Calculated properties

CsNaV$_{2}$O$_{6}$ (C2/c)
functional: r²SCAN
electronic dielectric permittivity ε$_{el}$ (r2SCAN meta-GGA): 3.09

LaYO2Te (I4mm)
functional: r²SCAN
electronic dielectric permittivity ε$_{el}$ (r2SCAN meta-GGA): 6.30

Al2GeSe4 (C2)
functional: r²SCAN
electronic dielectric permittivity ε$_{el}$ (r2SCAN meta-GGA): 7.56

α-PbO2-type tin dioxide
functional: r²SCAN
electronic dielectric permittivity ε$_{el}$ (r2SCAN meta-GGA): 4.21
experimental value: SnO2 (rutile, P42/mnm): electronic permittivity = 3.9

Mg3GeSb4(BF4)4F18 (R3)
functional: r²SCAN
electronic dielectric permittivity ε$_{el}$ (r2SCAN meta-GGA): 2.22

ScIn(BO$_{3}$)$_{2}$ (R-3)
functional: r²SCAN
electronic dielectric permittivity ε$_{el}$ (r2SCAN meta-GGA): 3.54

niobium oxynitride (Pca2$_{1}$)
functional: r²SCAN
electronic dielectric permittivity ε$_{el}$ (r2SCAN meta-GGA): 9.62

Cs2Ag2Cu2TaVTe8 (P1)
functional: r²SCAN
electronic dielectric permittivity ε$_{el}$ (r2SCAN meta-GGA): 7.13

LiGaTiGeO$_{6}$ (Cm)
functional: r²SCAN
electronic dielectric permittivity ε$_{el}$ (r2SCAN meta-GGA): 4.32

BaMg(TeO$_{3}$)$_{2}$ (Pnma)
functional: r²SCAN
electronic dielectric permittivity ε$_{el}$ (r2SCAN meta-GGA): 3.12

BeCdSi2P4 (I-4)
functional: r²SCAN
electronic dielectric permittivity ε$_{el}$ (r2SCAN meta-GGA): 9.38

NaVO3 (R3c)
functional: r²SCAN
electronic dielectric permittivity ε$_{el}$ (r2SCAN meta-GGA): 5.10

calcium titanate (Pbcm)
functional: r²SCAN
electronic dielectric permittivity ε$_{el}$ (r2SCAN meta-GGA): 5.36
experimental value: CaTiO3 (Pnma): electronic permittivity = 6 (square of refractive index)

ordered InSe$_{0.25}$S$_{0.75}$ (Pm)
functional: r²SCAN
electronic dielectric permittivity ε$_{el}$ (r2SCAN meta-GGA): 8.90

1T-germanium disulfide (P-3m1)
functional: r²SCAN
electronic dielectric permittivity ε$_{el}$ (r2SCAN meta-GGA): 8.28

tetragonal barium molybdate
functional: r²SCAN
electronic dielectric permittivity ε$_{el}$ (r2SCAN meta-GGA): 3.38

CuBe2BS4 (I-42m)
functional: r²SCAN
electronic dielectric permittivity ε$_{el}$ (r2SCAN meta-GGA): 6.21

KNbS$_{2}$ (P6$_{3}$/mmc)
functional: r²SCAN
electronic dielectric permittivity ε$_{el}$ (r2SCAN meta-GGA): 10.22

Sn3P4 (P-43m)
functional: r²SCAN
electronic dielectric permittivity ε$_{el}$ (r2SCAN meta-GGA): 12.29

lanthanum oxytelluride (I4/mmm)
functional: r²SCAN
electronic dielectric permittivity ε$_{el}$ (r2SCAN meta-GGA): 6.18

half-Heusler TaFeSb
functional: r²SCAN
electronic dielectric permittivity ε$_{el}$ (r2SCAN meta-GGA): 19.40

Li5MgZnAs3 (P63mc)
functional: r²SCAN
electronic dielectric permittivity ε$_{el}$ (r2SCAN meta-GGA): 7.78

Be$_{3}$Sn$_{2}$P$_{4}$Se (I-4m2)
functional: r²SCAN
electronic dielectric permittivity ε$_{el}$ (r2SCAN meta-GGA): 8.75

Cu$_{2}$AuNbTe$_{4}$ (P-42m)
functional: r²SCAN
electronic dielectric permittivity ε$_{el}$ (r2SCAN meta-GGA): 9.78

CdGa$_{6}$As$_{4}$Se$_{4}$ (F-43m)
functional: r²SCAN
electronic dielectric permittivity ε$_{el}$ (r2SCAN meta-GGA): 10.18

HgZn$_{2}$BeSe$_{4}$ (I-4)
functional: r²SCAN
electronic dielectric permittivity ε$_{el}$ (r2SCAN meta-GGA): 7.07

LiCd$_{2}$AlTe$_{4}$ (Pmn2$_{1}$)
functional: r²SCAN
electronic dielectric permittivity ε$_{el}$ (r2SCAN meta-GGA): 6.37

RaPbF6 (R-3)
functional: r²SCAN
electronic dielectric permittivity ε$_{el}$ (r2SCAN meta-GGA): 2.57

PtSnO4 (P2/m)
functional: r²SCAN
electronic dielectric permittivity ε$_{el}$ (r2SCAN meta-GGA): 6.54

InS (P63/mmc)
functional: r²SCAN
electronic dielectric permittivity ε$_{el}$ (r2SCAN meta-GGA): 6.31

Be4Si2CN4 (I-4m2)
functional: r²SCAN
electronic dielectric permittivity ε$_{el}$ (r2SCAN meta-GGA): 4.70

Li$_{2}$LaAlSe$_{4}$ (I-42m)
functional: r²SCAN
electronic dielectric permittivity ε$_{el}$ (r2SCAN meta-GGA): 6.17